Formula & Symmetry & System & Functional & Ir quadrupole splitting [mm/s] & Ir-site Vzz [×10²¹ V/m²] & (Vxx − Vyy)/Vzz at the Ir site \\
\hline
Sr2MgIr2 & C2/c & 193Ir Mössbauer spectrum & r2SCAN & -2.46 & -13.9 & 0.97 \\